r²SCAN predicts that trigonal ordered In0.5Ga0.5Sb (space group P3m1, #156) has a lowest zone-center optical phonon frequency (negative if imaginary) of 34.70 cm⁻¹.

MACE-MPA-0 (machine-learned potential) gives rhombohedral Mn2Ni4TlGa (space group R-3m, #166) a lowest zone-center optical phonon frequency (negative if imaginary) of 83.53 cm⁻¹.

GGA-PBE gives orthorhombic ordered In0.25Al0.75Sb (space group Pmm2, #25) (under biaxial strain of -0.75% in the (100) plane) a lowest zone-center optical phonon frequency (negative if imaginary) of 44.24 cm⁻¹.

PET-MAD-S 1.6 (machine-learned potential) gives Ag3Cu3Sn2 (space group Pmm2) a lowest zone-center optical phonon frequency (negative if imaginary) of 46.06 cm⁻¹.

MACE-MPA-0 (machine-learned potential) gives monoclinic CsGeBrI2 (space group Cm, #8) a lowest zone-center optical phonon frequency (negative if imaginary) of 19.47 cm⁻¹.

SevenNet-0 (machine-learned potential) gives rutile FeF2 (+1% [001] uniaxial strain, lateral dimensions fixed) a lowest zone-center optical phonon frequency (negative if imaginary) of 86.78 cm⁻¹.

GGA-PBEsol gives TlKPb2I6 (space group P4/mmm) (on the lattice of CsKPb2I6) a lowest zone-center optical phonon frequency (negative if imaginary) of -50.55 cm⁻¹.

GGA-PBE predicts that cubic Mo3Si (space group Fm-3m, #225) (same cell size and shape as Fe3Si) (remark: doubtful) has a lowest zone-center optical phonon frequency (negative if imaginary) of 336.1 cm⁻¹.

MACE-MPA-0 (machine-learned potential) gives CuAlC2O6 (space group R-3) (+1.5% biaxial strain in the (0001) plane, other dimensions held) a lowest zone-center optical phonon frequency (negative if imaginary) of 75.80 cm⁻¹.

MACE-MPA-0 (machine-learned potential) gives Pb3SnZr2O9 (space group Cmmm) a lowest zone-center optical phonon frequency (negative if imaginary) of -129.9 cm⁻¹.

PET-OMat-S (machine-learned potential) predicts that zinc-blende InAs (space group F-43m, #216) (under biaxial strain of -2% in the (001) plane) has a lowest zone-center optical phonon frequency (negative if imaginary) of 202.9 cm⁻¹.

GGA-PBE gives cubic PbTiO3 (space group Pm-3m) a lowest zone-center optical phonon frequency (negative if imaginary) of -186.7 cm⁻¹.